First-principles data

When substitutional Pt on the Ga site in beta-Ga2O3 (C2/m, #12) (charge 0, spin 1/2, on the Ga site with 6 O at a mean 2.00 Å, about C1 symmetry, nucleus: Pt with 6 O at 2.01 to 2.29 Å, part of the defect and with the most spin) is calculated with HSE06 (remark: transition-metal guests' couplings missed their lab check; much of the isotropic part may be the PAW potential's error; the orbital term is left out, and may be large), the platinum-195 hyperfine interaction principal value of least magnitude is -137 MHz, the intermediate-magnitude principal value of the ¹⁹⁵Pt hyperfine tensor is -236 MHz, the principal component of A(¹⁹⁵Pt) with the largest absolute value is 560 MHz and the core-polarization contribution to the isotropic ¹⁹⁵Pt hyperfine coupling is -1309 MHz.